Simulation summary

Cs$_2$KRbAs$_6$ (cesium potassium rubidium arsenide) (space group Fmm2) by PBEsol+D3(BJ) (remark: doubtful: it includes the strain energy of another functional's geometry) → enthalpy of formation -0.35 eV atom⁻¹
VCr2 (space group Cmcm) by GGA-PBEsol → enthalpy of formation -0.09 eV atom⁻¹
MgHf$_5$N$_6$ (magnesium hafnium nitride) (space group C2/m) by r²SCAN → enthalpy of formation -1.93 eV atom⁻¹
BaIrRhB$_2$ (barium iridium rhodium boride) (space group I-4m2) by GGA-PBEsol → enthalpy of formation -0.51 eV atom⁻¹
BaCuSi (barium copper silicide) (space group P4/nmm) by GGA-PBEsol → enthalpy of formation -0.32 eV atom⁻¹
Hf-Ta-Zr-V compound Hf$_3$Ta$_3$Zr$_2$V (space group R3) by vdW-DF2 (remark: doubtful: it includes the strain energy of another functional's geometry) → enthalpy of formation 0.16 eV atom⁻¹
Ba5Sr2 (space group R-3m) by r2SCAN+D4 → enthalpy of formation 0.00 eV atom⁻¹
Ta-W-Al compound Ta$_5$W$_4$Al (space group P4/mmm) by r²SCAN → enthalpy of formation -0.13 eV atom⁻¹